Simulation summary

Q: What does RPBE ΔSCF on r²SCAN+rVV10 geometries give for a surface Ni atom (bonded to 5 Si, and to Cl and Ti of the adsorbate; 0.3 Å above the adsorbate-free surface's top heavy atom) beside reacted TiCl4 (split into Cl3Ti (on Ni and Si) and Cl (on Si)) on NiSi(010) (clean surface, Pnma indexing, b = shortest axis) (θ = 0.89 nm⁻²) (remark: its lab check passed, but had no case like this; the thin slab distorts; the surface is metastable, as it has a lower form; its calibration, in a metal, may not carry over; other products may be lower)?
A: The Ni 2p3/2 core-level binding energy relative to EF (calibrated against one experimental peak) is 852.75 eV.

Task: estimate the r²SCAN ΔSCF on r²SCAN+rVV10 geometries result for a surface Ni atom (bonded to 6 Al and 3 Ni, and to Ti of the adsorbate; 0.2 Å below the adsorbate-free surface's top heavy atom) beside intact adsorbed TiF4 on bare NiAl(110) (coverage 1.08 per nm²) (remark: its lab check passed, but had no case like this).
Answer: Ni 2p3/2 core-level binding energy relative to EF (calibrated against one experimental peak) 853.51 eV, Ni 2p3/2 relative binding energy (substrate line set to zero) 0.63 eV, initial-state contribution to the substrate-referenced nickel 2p3/2 binding-energy shift 0.62 eV and final-state (screening) contribution to the Ni 2p3/2 binding energy shift from the substrate line 0.01 eV